Calculations on Sc4OsGa3 in P4/mmm with DFT-r2SCAN yield a nearest-neighbour Sc–Os distance of 2.77 angstrom and a nearest-neighbour Sc–Ga distance of 2.87 angstrom.

Calculations on LaPtAg in Pmma with DFT-r2SCAN yield a real part of the relative permittivity at 633 nm of 2.5 and an imaginary relative permittivity (2nk) at 633 nm of 12.

Calculations on NaTlNbCl6 in P-31c with r2SCAN+rVV10 yield a formation energy of -1.62 eV/atom.

With DFT-r2SCAN, we obtain for MgIn2HfO6 in R3 a pressure derivative of the band gap of 31.7 meV/GPa, a theoretical band-gap deformation potential dE_g/d ln V of -5.24 eV, a theoretical volume deformation potential of the minimum direct band gap of -5.26 eV and a hydrostatic bulk modulus of 165 GPa.